1. the reaction cyclo[C(CHC)CHCHCHCH]* → CHCHCHC(CH)CHC* on Ru(0001) precovered with 2.0 CN per nm², 1.02 nm² cell: optB88-vdW//rev-vdW-DF2 (remark: not checked against measurements) reaction energy with each species adsorbed separately 0.61 eV
2. reaction CH* → C* + H* on Si-terminated ZrSi2(021) (axes c < a < b): rev-vdW-DF2 (remark: not checked against measurements) reaction energy with each species adsorbed separately 0.10 eV
3. Ir(CH₂CHCH₂)(CO)* → Ir(CO)* + CH₂CHCH₂* step on the Si-terminated IrSi(011) surface, indexed with b < a < c: RPBE//rev-vdW-DF2 (remark: this method puts whole depositions too far uphill) reaction energy with each species adsorbed separately -0.05 eV
4. Ir(111) surface, no adsorbates or surface termination groups, reaction SiHMe3 → SiMe3* + H* (dissociative adsorption), cell cross-section 1.02 nm² parallel to the surface: rev-vdW-DF2//r2SCAN+rVV10 (remark: not checked against measurements) energy of the product relative to the separated reactants -1.57 eV, energy of the product at the best site found, relative to the separated reactants -1.66 eV